Computed values

According to GLLB-SC, AuTaBr6 (R-3) (at 8 GPa) (remark: doubtful) has a hole mass (harmonic mean over directions) of 0.565 m_e.
According to mBEEF, La6IrO12 (R-3) has a hole mass (harmonic mean over directions) of 4.447 m_e and a largest spin moment on one atom of 1.578 μB.
At the SCAN+rVV10 level, ordered SnS0.5Se1.5 (Pmn21) (remark: doubtful) shows a hole mass (harmonic mean over directions) of 0.479 m_e.
According to GGA-PBEsol, BaLaAuTe3 (Cmcm) has a hole mass (harmonic mean over directions) of 0.288 m_e.